Simulation summary

We ran r2SCAN+U on monoclinic Cu2Ti3O8 (C2/m) and found that its ΔH_f is -2.45 eV/atom. We ran r2SCAN+DMFT at 600 K with a fixed double counting, paramagnetic, from the conductivity under 0.5 eV on monoclinic Mn5Fe5Ga2 (C2/m) and found that its effective plasma frequency ω_p from the DMFT optical spectral weight below 0.5 eV is 4.27 eV. We ran DFT (r2SCAN) on MoZn7 (Fm-3m) and found that its shear modulus is 52 GPa and its Young's modulus is 135 GPa. When monoclinic LaCO (C2/m) is calculated with r2SCAN+rVV10, the shear modulus is 25 GPa and the Young's modulus is 68 GPa. When Ca3Cu2(AsO4)4 (P1) is calculated with r2SCAN+U, the lattice thermal conductivity along the a axis at 300 K from the Boltzmann transport equation with r2SCAN+U is 1.81 W/m-K, the lattice thermal conductivity along the b axis at 300 K (BTE, r2SCAN+U) is 1.66 W/m-K, the phonon thermal conductivity in the c direction at 300 K from the BTE with r2SCAN+U force constants is 2.06 W/m-K, the largest principal value of the r2SCAN+U BTE lattice thermal conductivity tensor at 300 K is 2.44 W/m-K, the MFP above which phonons contribute half of κ_L at 300 K from the Boltzmann transport equation with r²SCAN+U is 25.5 nm and the κ_l,avg (300 K, isotopically pure, BTE, r²SCAN+U) is 1.90 W/m-K. When hexagonal Zr5Ge3 (P63/mcm) is calculated with phonons alone in PBEsol, at 300 K, the electron mean free path at 300 K is 6.8 nm. When Ba3Sn2O7 (I4/mmm) is calculated with DFT (r2SCAN), the ρ_calc is 6.81 g cm⁻³, the decomposition energy (negative if stable) is -1 meV per atom and the cohesive energy of the solid is 5.23 eV/atom. We ran r2SCAN+rVV10 on La2TeS2 (P-3m1) and found that its phonon thermal conductivity κ_ph in the direction where it is highest, from the Boltzmann equation with r2SCAN at 300 K is 5.42 W/m-K. We ran r2SCAN+rVV10 on the (012) surface of Sr6Nb2O11 (P1) and found that its specific surface energy is 1.19 J/m2. We ran r2SCAN+rVV10 on CdTe and found that its shear modulus is 14 GPa and its Young's modulus is 37 GPa. Measurements on it find a shear modulus of 13.9 GPa (polycrystal) and a Young's modulus of 35.9 GPa (ceramic, 298 K, hot pressed). When TiNiSi-type YPdAl(101) surface is calculated with DFT (r2SCAN), the specific surface energy is 1.23 J/m2. When rhombohedral CaPtF6 (R-3) is calculated with hybrid DFT (HSE06), the calculated direct band gap is 4.99 eV.